non-crystalline ZrO2, Cr atom occupying a Zr site, mean over sites
functional: hybrid DFT (HSE06)
remark: this method failed its lab check; a learned potential made the glass
U_eff = E(q+1) + E(q−1) − 2E(q) at q = -1: 1.98 eV